DFT results

crystal & space group & functional & reflectivity at 450 nm [%] & reflectivity at 550 nm [%] & reflectivity at 633 nm [%] & reflectivity at 650 nm [%] \\
\hline
tetragonal Ca$_{2}$PtAu$_{3}$Sn$_{4}$ & P$\bar{4}$m2, No. 115 & r²SCAN & 46 & 50 & 54 & 56 \\
tetragonal LaPt$_{2}$As$_{2}$ & P4/nmm, No. 129 & r²SCAN & 46 & 44 & 45 & 45 \\
trigonal LiNpCu$_{2}$P$_{2}$ & P$\bar{3}$m1, No. 164 & r²SCAN & 42 & 43 & 43 & 43 \\
BaLa2Zn3 & P4/mmm & r²SCAN & 61 & 63 & 59 & 59 \\
orthorhombic Ca$_{3}$Zn$_{3}$Al$_{8}$ & Immm, No. 71 & r²SCAN & 67 & 64 & 62 & 61 \\
rhombohedral Ti$_{8}$C$_{3}$ON$_{3}$ & R$\bar{3}$m, No. 166 & r²SCAN & 38 & 47 & 52 & 56 \\
monoclinic Sr$_{3}$Zn$_{2}$Sb$_{4}$ & C2/m, No. 12 & r2SCAN+rVV10 & 45 & 43 & 39 & 38 \\
tetragonal SrZn$_{6}$Ga$_{2}$ & P4/mmm, No. 123 & r²SCAN & 71 & 69 & 63 & 62 \\
La4Pt2Au5 & P2/m & r²SCAN & 41 & 42 & 46 & 47 \\
tetragonal LaAl$_{6}$ & P4/nbm, No. 125 & r²SCAN & 73 & 65 & 63 & 63 \\
tetragonal Sr$_{4}$In$_{2}$N & I4$_{1}$/amd, No. 141 & r²SCAN & 50 & 47 & 49 & 49 \\
austenitic Ni$_{2}$MnGa & - & r²SCAN & 39 & 51 & 43 & 43 \\
V2Rh9Al & P4/mmm & r²SCAN & 73 & 76 & 74 & 73 \\
orthorhombic LiRuO$_{4}$ & Cmcm, No. 63 & r²SCAN & 25 & 20 & 19 & 18 \\
CaLa2Zn4Si4 & Immm & r²SCAN & 49 & 51 & 50 & 50 \\
tetragonal GaAlBi$_{2}$ & I$\bar{4}$2d, No. 122 & r2SCAN+rVV10 & 39 & 38 & 44 & 45 \\
cubic PdIn$_{2}$ & Fm$\bar{3}$m, No. 225 & r²SCAN & 69 & 53 & 71 & 74 \\
orthorhombic Mg$_{5}$Au$_{2}$Sn$_{2}$ & Cmce, No. 64 & r²SCAN & 79 & 79 & 78 & 77 \\
orthorhombic Hf$_{3}$InP & Cmcm, No. 63 & r²SCAN & 45 & 47 & 49 & 49 \\
orthorhombic Hf$_{2}$Zn$_{3}$Ga$_{3}$ & Pmmm, No. 47 & r²SCAN & 57 & 55 & 52 & 51 \\
orthorhombic La$_{2}$Ga & Pnma, No. 62 & r²SCAN & 63 & 63 & 61 & 61 \\
orthorhombic ZrNiB$_{4}$ & Cmmm, No. 65 & r²SCAN & 40 & 47 & 47 & 48 \\
tetragonal TaCrIr$_{2}$ & I4/mmm, No. 139 & r²SCAN & 56 & 55 & 55 & 55 \\
LaPt2P2 & I4/mmm & r²SCAN & 45 & 46 & 47 & 47 \\
trigonal Zr$_{2}$Rh$_{3}$Zn & P$\bar{3}$m1, No. 164 & r²SCAN & 45 & 41 & 43 & 44 \\
Nb3Ag2 & I4/mmm & r²SCAN & 59 & 57 & 59 & 59 \\
orthorhombic BaPd$_{3}$In$_{5}$ & Cmcm, No. 63 & r²SCAN & 48 & 53 & 64 & 65 \\
RhPd2In6 & P-3m1 & r²SCAN & 54 & 57 & 68 & 71 \\
monoclinic CaY$_{2}$Ni$_{4}$Ga$_{2}$ & C2/m, No. 12 & r²SCAN & 53 & 50 & 54 & 55 \\
cubic MgPtCuIn & F$\bar{4}$3m, No. 216 & r²SCAN & 52 & 38 & 67 & 72 \\
La3Pt4Cu2 & C2/m & r²SCAN & 52 & 51 & 46 & 45 \\
C15 CaPd$_{2}$ & - & r²SCAN & 47 & 57 & 64 & 65 \\